DFT results

Within PBEsol, the (111) surface plane of SnZr3O8 [P2] is found to have a surface energy γ of 1.27 J m-2.

Within r²SCAN+rVV10, the (111) surface plane of Hf3SiO8 [P-43m] is found to have a surface energy γ of 1.73 J m-2.

Within r2SCAN, the (31-1) surface of Pd4AuB [C2/m] is found to have a surface energy γ of 1.54 J m-2.

The (111) surface plane of Ga7Cu2Ir [P4/mnc] was studied in r2SCAN, where its surface energy γ equals 0.90 J m-2.